DFT results

When alpha-quartz GeO₂ is calculated with DFT-PBE, the mass density is 4.027 g/cm³, the mean nearest-neighbour distance is 1.767 Å, the a-axis lattice constant is 5.090 Å, the cell parameter along the c axis is 5.768 Å and the shortest Ge nearest-neighbor distance is 1.767 Å. Experimentally, it has a density of 4.28 g/cm³ (hexagonal quartz-like) and a = 4.972, c = 5.648 Å (quartz type).
We ran DFT-PBE on K3PBr6 in Fm-3m and found that its mass density is 2.831 g/cm³, its mean nearest-neighbour distance is 2.923 Å, its a-axis lattice constant is 11.38 Å and its mean first-shell distance ⟨R⟩ for the K site is 3.847 Å.
When Nb₂O₅ in Cm is calculated with DFT-r2SCAN, the mass density is 4.915 g/cm³, the a-axis lattice constant is 12.69 Å, the lattice constant b is 7.002 Å, the cell parameter along the c axis is 7.159 Å, the β (conventional cell) is 122.1 degrees and the mean first-shell distance ⟨R⟩ for the Nb site is 2.020 Å. Experimentally, Nb2O5 (phase not stated) has a density of 4.47 g/cm³ (theoretical (fully dense)).
When BaCa₂P₂ in Cmc2₁ is calculated with DFT-PBEsol, the mass density is 3.267 g/cm³, the mean nearest-neighbour distance is 2.923 Å, the a-axis lattice constant is 4.492 Å, the lattice constant b is 18.14 Å, the cell parameter along the c axis is 6.972 Å and the mean first-shell distance ⟨R⟩ for the P site is 3.025 Å.
We ran DFT-PBEsol on PdIrGeSi in Pm and found that its mass density is 11.06 g/cm³, its mean nearest-neighbour distance is 2.439 Å, its a-axis lattice constant is 5.512 Å, its lattice constant b is 3.543 Å, its cell parameter along the c axis is 6.140 Å and its β (conventional cell) is 90.10 degrees.
We ran DFT-PBE on Ag₂IBr in P4/nmm and found that its mass density is 6.458 g/cm³, its mean nearest-neighbour distance is 2.878 Å, its a-axis lattice constant is 4.278 Å, its cell parameter along the c axis is 11.87 Å and its average distance from the I site to its 6 nearest neighbors is 3.036 Å.
We ran DFT-PBE on FePdAs in P6̄2m (remark: not the ground state) and found that its mass density is 8.934 g/cm³, its mean nearest-neighbour distance is 2.529 Å, its a-axis lattice constant is 7.260 Å, its cell parameter along the c axis is 2.897 Å and its average distance from the Fe site to its 13 nearest neighbors is 2.798 Å.
We ran DFT-PBEsol on KSnI₂Br in P4/mmm and found that its mass density is 3.824 g/cm³, its mean nearest-neighbour distance is 3.199 Å, its a-axis lattice constant is 6.125 Å, its cell parameter along the c axis is 5.691 Å and its average distance from the Sn site to its 6 nearest neighbors is 2.990 Å.
We ran DFT-PBE on GaAl2BN4 in I-42m and found that its mass density is 4.142 g/cm³ and its mean nearest-neighbour distance is 1.733 Å.
When GeHfO4 in P21/c is calculated with DFT-PBE, the mass density is 7.798 g/cm³, the mean nearest-neighbour distance is 1.943 Å, the a-axis lattice constant is 5.560 Å, the lattice constant b is 4.683 Å, the cell parameter along the c axis is 5.555 Å and the β (conventional cell) is 111.9 degrees.
We ran DFT-PBEsol on Sr₂TiTaO₆ in P4/mmm and found that its mass density is 6.645 g/cm³, its mean nearest-neighbour distance is 2.126 Å, its a-axis lattice constant is 3.966 Å, its cell parameter along the c axis is 7.944 Å and its average distance from the Ti site to its 5 nearest neighbors is 1.983 Å.
When CrGeO₄ in Cmmm is calculated with DFT-PBE, the mass density is 5.339 g/cm³, the mean nearest-neighbour distance is 1.902 Å, the a-axis lattice constant is 6.351 Å, the lattice constant b is 6.359 Å, the cell parameter along the c axis is 2.905 Å and the average distance from the Cr site to its 6 nearest neighbors is 1.917 Å.
We ran DFT-PBE on PbGe₂SiO₈ in C2 and found that its mass density is 4.303 g/cm³, its mean nearest-neighbour distance is 1.742 Å, its a-axis lattice constant is 7.106 Å, its lattice constant b is 7.111 Å, its cell parameter along the c axis is 7.768 Å and its β (conventional cell) is 90.27 degrees.
When NbWSi₄ in F222 is calculated with DFT-PBEsol, the mass density is 7.731 g/cm³, the mean nearest-neighbour distance is 2.530 Å, the a-axis lattice constant is 4.669 Å, the lattice constant b is 8.294 Å, the cell parameter along the c axis is 8.633 Å and the average distance from the Nb site to its 14 nearest neighbors is 2.823 Å.
When Ca₂SbF in P4/mmm is calculated with DFT-PBEsol, the mass density is 3.801 g/cm³, the mean nearest-neighbour distance is 2.600 Å, the a-axis lattice constant is 4.812 Å, the cell parameter along the c axis is 4.168 Å and the average distance from the Ca site to its 2 nearest neighbors is 2.406 Å.
We ran DFT-PBEsol on InN and found that its mass density is 6.901 g/cm³, its mean nearest-neighbour distance is 2.157 Å, its a-axis lattice constant is 3.539 Å, its cell parameter along the c axis is 5.716 Å and its average distance from the N site to its 4 nearest neighbors is 2.159 Å. Experimentally, it has a density of 6.81 g/cm³ (298 K) and a = 3.545 Å (300 K).
When PdAg7 in Pmm2 is calculated with DFT-PBEsol, the mass density is 10.93 g/cm³, the mean nearest-neighbour distance is 2.818 Å, the a-axis lattice constant is 2.850 Å, the lattice constant b is 4.672 Å, the cell parameter along the c axis is 9.828 Å and the average distance from the Pd site to its 12 nearest neighbors is 2.833 Å.
We ran DFT-r2SCAN on B1 ZrN (+2.4% biaxial strain in the (001) plane) and found that its mass density is 6.970 g/cm³, its mean nearest-neighbour distance is 2.272 Å, its minimum distance from N to its nearest neighbors is 2.272 Å, its maximum first-shell bond length around nitrogen is 2.349 Å and its strain component in the direction normal to (001) is -0.949 %. In the lab, unstrained ZrN (Fm-3m) shows a density of 7.32 g/cm³ (theoretical density).
We ran DFT-PBE on In₂NP in P3m1 and found that its mass density is 5.442 g/cm³, its mean nearest-neighbour distance is 2.309 Å, its a-axis lattice constant is 3.882 Å, its cell parameter along the c axis is 19.26 Å and its mean first-shell distance ⟨R⟩ for the In site is 2.365 Å.
We ran DFT-PBE on NiAl in R3̄m and found that its mass density is 5.449 g/cm³, its mean nearest-neighbour distance is 2.441 Å, its a-axis lattice constant is 2.732 Å, its cell parameter along the c axis is 24.23 Å and its average distance from the Al site to its 12 nearest neighbors is 2.688 Å. In experiments on NiAl (Pm-3m), the density is 5.9 g/cm³ (298 K).
We ran DFT-PBEsol on InSc₂N₃ in Immm and found that its mass density is 5.853 g/cm³, its mean nearest-neighbour distance is 2.225 Å, its a-axis lattice constant is 3.220 Å, its lattice constant b is 4.540 Å, its cell parameter along the c axis is 9.579 Å and its average distance from the In site to its 6 nearest neighbors is 2.310 Å.
We ran DFT-r2SCAN on InAlAs₂ in Pmn2₁ and found that its mass density is 4.753 g/cm³, its mean nearest-neighbour distance is 2.495 Å, its a-axis lattice constant is 4.157 Å, its lattice constant b is 8.337 Å, its cell parameter along the c axis is 5.880 Å and its average distance from the In site to its 4 nearest neighbors is 2.629 Å.
When GeHf₂N₄ in Pm is calculated with DFT-PBE, the mass density is 7.467 g/cm³, the mean nearest-neighbour distance is 1.954 Å, the a-axis lattice constant is 8.351 Å, the lattice constant b is 3.392 Å, the cell parameter along the c axis is 8.468 Å and the β (conventional cell) is 115.8 degrees.
We ran DFT-PBE on Bi in Fm-3m and found that its mass density is 10.95 g/cm³, its mean nearest-neighbour distance is 3.552 Å, its a-axis lattice constant is 5.024 Å and its shortest Bi nearest-neighbor distance is 3.552 Å. Measurements on Bi (A7, R-3m) find a density of 9.8 g/cm³ (293 K).